When P-substituted γ-InSe (R3m, 3.12% P on the Se site, 5.3×10²⁰ cm⁻³) (bulk, neutral dopants in a periodic supercell, site with 3 In neighbors below the layer midplane (along z), pristine r2SCAN+rVV10 lattice constants, 3m site symmetry, SOC neglected) is calculated with TASK on r2SCAN+rVV10 geometries (remark: not checked against measurements; another form is close in energy, and other methods may prefer it), the Fermi level below the valence band edge is 0.283 eV and the Fermi level below the conduction band edge is 1.682 eV.
We ran DFT-r2SCAN on InAlP2 (P-4m2) with Be on 6.25% of the In sites (6.8×10²⁰ cm⁻³) (ordered alloy, periodic array of neutral dopants, at the undoped r2SCAN lattice, no spin-orbit coupling) (remark: not checked against measurements) and found that its Fermi level below the valence band edge (undoped host with as many holes in rigid bands) is 0.213 eV and its density of states at the Fermi level (undoped host with as many holes in rigid bands) is 6.8e+21 per eV per cm³.
When GaP (F-43m) with Cd on 1.56% of the Ga sites (3.9×10²⁰ cm⁻³) (periodic array of neutral dopants, at the undoped r2SCAN lattice, no spin-orbit coupling) is calculated with TASK on r2SCAN geometries (remark: not checked against measurements), the Fermi level below the valence band edge (undoped host with as many holes in rigid bands) is 0.145 eV and the density of states at the Fermi level (undoped host with as many holes in rigid bands) is 4e+21 per eV per cm³.
We ran TASK on r2SCAN geometries on the F-43m GaSb host with carbon incorporated at 1.56% of the antimony lattice positions (2.7×10²⁰ cm⁻³) (regular array of uncharged dopant atoms, r2SCAN+rVV10-optimized cell of the undoped host, spin-orbit effects omitted) (remark: not checked against measurements) and found that its Fermi level below the valence band edge is 0.166 eV and its Fermi level below the conduction band edge is 0.953 eV.